Formula & Case & Theory & Result \\
\hline
Al(Me-amd)I adsorbed on Al/Sc-terminated Al3Sc(111) & Me-amd: N,N'-dimethylacetamidinate & rev-vdW-DF2 & shortest bond from adsorbate Al to surface Al 2.75 Å; minimum bond length from adsorbed-species aluminum to surface scandium 3.03 Å; minimum bond length from adsorbed-species iodine to surface scandium 3.07 Å; longest Al-N bond length in the adsorbate 1.94 Å; longest C-N bond length in the adsorbate 1.44 Å; Al–C bond length in the adsorbate 2.35 Å \\
Al(N(CH3)2)2(acac) adsorbed on Al-terminated θ-CuAl2(001) & acac: acetylacetonate & rev-vdW-DF2 & shortest bond from adsorbate Al to surface Al 3.14 Å; minimum bond length from adsorbed-species carbon to surface aluminum 2.12 Å; minimum bond length from adsorbed-species oxygen to surface aluminum 1.86 Å; minimum bond length from adsorbed-species nitrogen to surface aluminum 2.06 Å; longest C–C bond in the adsorbed species 1.53 Å; longest Al-O bond length in the adsorbate 1.81 Å \\